DFT results

Zr3C2 (R3m) was studied in PET-OMAD-S (machine-learned potential), where its volume equals 15 Å3/atom. Ga3Al4P7 (R3m) was studied in GFN1-xTB (tight binding), where its volume equals 22 Å3/atom. ordered CdSe0.2Te0.8 (R3m) (under biaxial strain of -3% in the (0001) plane) was studied in r2SCAN, where its volume equals 33 Å3/atom. IrCd2 (Fm-3m) was studied in r2SCAN, where its volume equals 21 Å3/atom. AgTaWMo (Pmmm) was studied in PET-MAD-S 1.6 (machine-learned potential), where its volume equals 16 Å3/atom. Cs2MgZnAg2Se4 (C222) was studied in r2SCAN, where its volume equals 30 Å3/atom. Within MS1, Ba2S3 (Cmc21) is found to have a volume of 31 Å3/atom. ordered Zr0.25Ti0.75S2 (R-3m) was studied in PBEsol, where its volume equals 20 Å3/atom. Within PBEsol, Pb4SeS2Te (Cmmm) is found to have a volume of 28 Å3/atom. ordered Cd0.25Hg0.75Te0.75Se0.25 (Cm) was studied in LDA, where its volume equals 32 Å3/atom. Within PBEsol, RbGeSbBr6 (P312) is found to have a volume of 38 Å3/atom. Within HISS, ReNi8 (I4/mmm) is found to have a volume of 11 Å3/atom. Within HSE03, ZrTa2W3 (P4/mmm) is found to have a volume of 17 Å3/atom. Within r2SCAN, RbNaTeBr4Cl2 (C2) is found to have a volume of 37 Å3/atom. MgLu2SiO6 (I4/m) was studied in PBEsol, where its volume equals 10 Å3/atom. Nb5Bi (Cmmm) was studied in r2SCAN, where its volume equals 19 Å3/atom.